First-principles data

Formula; System; Method; Intra-adsorbate Al–I bond length [angstrom]
Al(acac)I adsorbed on Al-terminated NiAl(100); acac: acetylacetonate; rev-vdW-DF2; 2.51